formula & symmetry & functional & DOS near E_F (about ±0.2 eV) [states/eV per atom] & shear modulus (VRH average) [GPa] & Hill Young's modulus E_H [GPa] & elastic constant C11 [GPa] & elastic constant C12 [GPa] & elastic constant C13 [GPa] \\
\hline
Ti₂CO & I4₁/amd & DFT-HSE06 & 0.278 & 176.1 & 425.7 & 578.1 & 119.8 & 116.2 \\